Simulation summary

Si-N hydrolysis reaction, assisted by H2PO4⁻, in aqueous etching of silicon nitride (modeled as a Si(NH2)3-NH2 cluster), associative pathway, 3 additional explicit waters, etchant concentration 1 mol/L | PBE0-D3(BJ)/SMD//B3LYP-D4 (remark: this method missed its lab check) | relative Gibbs energy of the pre-reactive complex (25 °C, separated reactants as zero): -1.1 kJ mol⁻¹ | ΔG‡(TS1) vs. separated reactants (Si–O formation, 25 °C): 23.5 kJ mol⁻¹ | G_rel of the 1st intermediate (adduct, T = 25 °C, referenced to separated reactants): -23.1 kJ mol⁻¹ | G_rel of the 2nd TS (2 H transfers, T = 25 °C, zero at isolated reactants): -16.1 kJ mol⁻¹ | relative Gibbs energy of the adduct INT2 (25 °C, separated reactants as zero): -56.4 kJ mol⁻¹ | free energy of the Si–O bond-forming transition state TS3 relative to the isolated reactants at 25 °C: 22.3 kJ mol⁻¹
corundum (aluminum(III) oxide), substitutional Sn on the Al site, charge 0, spin 1/2, about C3 symmetry, nucleus: O with 4 Al at 1.82 to 2.00 Å, 4.21 Å from the atom with the most spin, mean of 3 alike | r2SCAN on HSE06 geometries (remark: this charge is never the stable one) | atomic spin population (Voronoi partitioning): 0.006 electrons